DFT results

AlTl$_{2}$F$_{5}$ (Cmcm)
functional: DFT-r2SCAN
formation energy: -2.92 eV/atom

Mo3Zn3C (Fd-3m)
functional: DFT-r2SCAN
formation energy: -0.12 eV/atom

Sc2CoNiC (P4/mmm)
functional: DFT-r2SCAN
formation energy: -0.35 eV/atom

ZrTb$_{2}$Rb$_{2}$S$_{6}$ (C2/m)
functional: r2SCAN+rVV10
formation energy: -2.09 eV/atom

NaRa4CuO4(CO3)2 (I-42m)
functional: DFT-r2SCAN
formation energy: -2.22 eV/atom

AcRb$_{3}$Br$_{6}$ (P2$_{1}$/c)
functional: r2SCAN+rVV10
formation energy: -2.12 eV/atom

C$_{4}$H$_{7}$N$_{3}$O$_{6}$ (P2$_{1}$/c)
functional: r2SCAN+rVV10
formation energy: -0.39 eV/atom

SnNi$_{9}$Mn$_{2}$ (P4/mmm)
functional: DFT-r2SCAN
formation energy: -0.17 eV/atom

NpP$_{2}$S$_{7}$ (Fddd)
functional: r2SCAN+rVV10
formation energy: -0.76 eV/atom

cesium tetrachlorocuprate (Cs$_{2}$CuCl$_{4}$) (Pnma)
functional: r2SCAN+rVV10
formation energy: -1.72 eV/atom

Ru$_{3}$WTa$_{4}$ (I4/mmm)
functional: DFT-r2SCAN
formation energy: -0.35 eV/atom

PtNi$_{3}$Ce$_{2}$Si$_{4}$ (P$\bar{4}$m2)
functional: DFT-r2SCAN
formation energy: -0.91 eV/atom

Mo$_{5}$Nb$_{3}$ (Imm2)
functional: DFT-r2SCAN
formation energy: -0.11 eV/atom

Sn$_{6}$Bi$_{2}$Se$_{9}$ (Cmcm)
functional: r2SCAN+rVV10
formation energy: -0.43 eV/atom

Sn$_{3}$MgCl$_{8}$ (C222)
functional: r2SCAN+rVV10
formation energy: -1.38 eV/atom

AlSCl (C2/m)
functional: r2SCAN+rVV10
formation energy: -1.50 eV/atom

Al$_{2}$CoFe (I4/mmm)
functional: DFT-r2SCAN
formation energy: -0.37 eV/atom

ScIr4B (P6/mmm)
functional: DFT-r2SCAN
formation energy: -0.41 eV/atom

LaPdSbH (P3m1)
functional: DFT-r2SCAN
formation energy: -0.99 eV/atom

Nb$_{5}$Ti$_{5}$Si$_{6}$ (Amm2)
functional: DFT-r2SCAN
formation energy: -0.73 eV/atom

Cu2ScCrO4 (P-3m1)
functional: r2SCAN+U
formation energy: -2.18 eV/atom

Cr$_{2}$PrB$_{6}$ (Immm)
functional: DFT-r2SCAN
formation energy: -0.50 eV/atom

PbSr$_{2}$Cs$_{3}$Br$_{9}$ (P$\bar{3}$m1)
functional: r2SCAN+rVV10
formation energy: -1.98 eV/atom

Ti$_{2}$Cu$_{2}$La$_{2}$Ra$_{2}$O$_{11}$ (P4/mmm)
functional: r2SCAN+U
formation energy: -2.94 eV/atom

N$_{2}$H$_{8}$Cu$_{3}$P$_{4}$O$_{12}$F$_{4}$ (P2$_{1}$/c)
functional: r2SCAN+U+rVV10
formation energy: -1.68 eV/atom

InNbTi$_{3}$ (Cmcm)
functional: DFT-r2SCAN
formation energy: -0.10 eV/atom

ScTaGa (P4/nmm)
functional: DFT-r2SCAN
formation energy: -0.44 eV/atom

Ca3Zn3In8 (Immm)
functional: DFT-r2SCAN
formation energy: -0.33 eV/atom

CsCl-type lanthanum arsenide
functional: r2SCAN+rVV10
formation energy: -1.45 eV/atom
experiment: LaAs (NaCl structure, Fm-3m): formation enthalpy = -73 kcal/mol

RhY$_{2}$B$_{10}$ (Pbam)
functional: DFT-r2SCAN
formation energy: -0.59 eV/atom

V2CrPtN (P4/mmm)
functional: DFT-r2SCAN
formation energy: -0.79 eV/atom

Pd$_{3}$CoCs$_{2}$F$_{12}$ (P$\bar{1}$)
functional: r2SCAN+U
formation energy: -2.04 eV/atom